First-principles data

Au2Bi2Ca3 (space group #65), (151) facet by r²SCAN => work function 3.5 eV
FeB-type BHf, (001) facet by DFT-LDA => work function 3.7 eV
ThOs2Ge2 (space group I4/mmm), (001) surface by r²SCAN => work function 2.8 eV
CuNb5 (space group #65), (010) facet by r²SCAN => work function 4.4 eV
As4Ba3Bi (space group #71), (112) facet by r2SCAN+rVV10 => work function 3.4 eV
kagome CoSn, (10-10) facet by r²SCAN => work function 4.3 eV
Ni2P2Pr (space group #139), (001) facet, without spin polarization by r²SCAN => work function 2.1 eV
Th5C4F (space group C2/m), (201) surface by r²SCAN => work function 2.2 eV
Au2Sc2Sn (space group #127), (100) facet by r2SCAN+rVV10 => work function 4.4 eV
Ga3La3Pt8 (space group #58), (110) facet by r2SCAN+rVV10 => work function 4.1 eV
L12 Rh3Ta, (221) facet by r²SCAN => work function 4.5 eV
OsTa2V3 (space group #166), (10-17) facet by r²SCAN => work function 4.0 eV
Sc2Mn3Ir (space group C2/m), (11-1) surface by r²SCAN => work function 3.8 eV
NaS2Yb (space group #166), (0001) facet by r2SCAN+rVV10 => work function 3.1 eV
La5Te3 (space group #62), (011) facet by r²SCAN => work function 3.0 eV
Bi3Hf4Te (space group #59), (001) facet by r2SCAN+D4 => work function 4.4 eV